| compound | space group | system | method | remark | EA [eV] | expt. |
|---|---|---|---|---|---|---|
| NZP-type CdZr4(PO4)6(10-11) | - | O-terminated, with O, P, O, O and Zr beneath, from the bulk band edges | HSE06 | - | 3.98 | - |
| perovskite SmVO3(100) | - | terminated by 2 O, with Sm beneath, from the bulk band edges | HSE06 | 4f levels left out | 2.33 | - |
| 14H-SiC | P3m1 | (10-11) surface, ending in SiC (out of Si3C3) over Si, C (out of SiC), Si (out of SiC), C, Si2C2 (out of Si3C3), Si, SiC, C, Si, C, SiC2 (out of Si2C2) and Si3C3, from the bulk band edges | r²SCAN | - | 3.51 | SiC (α (hexagonal), P63mc): electron affinity 3.3 eV |
| NiSb2F8 | C2/c | (110) surface, ending in 2 F over Sb, from the bulk band edges | HSE06 | - | 3.53 | - |
| CuNbO3(001) | C2/m | terminated by half a layer of Cu, with O beneath, from the bulk band edges | r²SCAN | - | 4.57 | - |
| C2H8Cl2CuN4(11-1) | C2/c | terminated by 3 N, with H2N beneath, from the bulk band edges | r2SCAN+rVV10 | - | 5.09 | - |
| Mg14CdZnO16(100) | Pmmm | Mg8O8-terminated, with Mg6CdZnO8 beneath, from the bulk band edges | HSE06 | - | 0.66 | - |
| C12H8Cl2FeN4(010) | P2_1/c | Cl-terminated, with Fe beneath, from the bulk band edges | HSE06 | - | 4.69 | - |